Computed values

delafossite CuAlO2 (R-3m), gap: HSE06, wavelength: 589, thickness: 500 by an independent-particle absorption spectrum (r2SCAN, shifted to HSE06's gap) -> computed absorption onset relative to the band gap 0.49 eV, variation of the optical absorption onset with polarisation 0.06 eV, absorption coefficient at 589 nm 0.00 per μm, maximum theoretical power conversion efficiency (PCE) of a solar absorber layer 500 nm thick 0.0 %, n at 589 nm 2.24, Δn(589 nm) 0.367
Lu3O16PbV4 (I-4), gap: HSE06, wavelength: 589, thickness: 500 by an independent-particle absorption spectrum (r2SCAN, shifted to HSE06's gap) -> computed absorption onset relative to the band gap 0.02 eV, n at 589 nm 2.28, Δn(589 nm) 0.166